First-principles data

1. PbHgI2 [R3m]: r²SCAN+rVV10 shifted to the HSE06 gap calculated absorption onset energy minus bandgap 0.45 eV, direct absorption onset at α = 10 μm⁻¹ 3.13 eV, linear absorption coefficient (direct transitions, 589 nm) 0.00 per μm, limiting efficiency of a 0.5-micrometre-thick solar cell based on the direct absorption spectrum 9.4 %
2. TaP2O7 [P21]: r²SCAN shifted to the HSE06 gap calculated absorption onset energy minus bandgap 0.11 eV, direct absorption onset at α = 10 μm⁻¹ 2.09 eV, linear absorption coefficient (direct transitions, 589 nm) 12 per μm, limiting efficiency of a 0.5-micrometre-thick solar cell based on the direct absorption spectrum 18.0 %
3. AgBiSe2 (silver bismuth diselenide) [Fdd2]: r²SCAN+rVV10 shifted to the HSE06 gap calculated absorption onset energy minus bandgap 0.14 eV, direct absorption onset at α = 10 μm⁻¹ 1.01 eV, linear absorption coefficient (direct transitions, 589 nm) 37 per μm, limiting efficiency of a 0.5-micrometre-thick solar cell based on the direct absorption spectrum 22.4 %
4. K3Cu2O4 [Cmcm]: r²SCAN shifted to the HSE06 gap calculated absorption onset energy minus bandgap 0.05 eV, direct absorption onset at α = 10 μm⁻¹ 3.30 eV, linear absorption coefficient (direct transitions, 589 nm) 0.00 per μm, limiting efficiency of a 0.5-micrometre-thick solar cell based on the direct absorption spectrum 12.6 %
5. CoGeSe [P21]: r²SCAN shifted to the HSE06 gap calculated absorption onset energy minus bandgap 0.05 eV, direct absorption onset at α = 10 μm⁻¹ 1.12 eV, linear absorption coefficient (direct transitions, 589 nm) 40 per μm, limiting efficiency of a 0.5-micrometre-thick solar cell based on the direct absorption spectrum 25.7 %
6. MgCdZn2Te4 [I-42m]: r²SCAN shifted to the HSE06 gap with spin–orbit coupling calculated absorption onset energy minus bandgap 0.15 eV, direct absorption onset at α = 10 μm⁻¹ 3.05 eV, linear absorption coefficient (direct transitions, 589 nm) 0.75 per μm, limiting efficiency of a 0.5-micrometre-thick solar cell based on the direct absorption spectrum 19.5 %
7. RbPuSnSe3 [P21/m]: r²SCAN+rVV10 shifted to the HSE06 gap calculated absorption onset energy minus bandgap 0.33 eV, direct absorption onset at α = 10 μm⁻¹ 2.88 eV, linear absorption coefficient (direct transitions, 589 nm) 4.5 per μm, limiting efficiency of a 0.5-micrometre-thick solar cell based on the direct absorption spectrum 22.8 %
8. Li3NiCo2O6 [C2/m]: r²SCAN+U shifted to the HSE06 gap calculated absorption onset energy minus bandgap 0.19 eV, direct absorption onset at α = 10 μm⁻¹ 2.62 eV, linear absorption coefficient (direct transitions, 589 nm) 3.8 per μm, limiting efficiency of a 0.5-micrometre-thick solar cell based on the direct absorption spectrum 21.1 %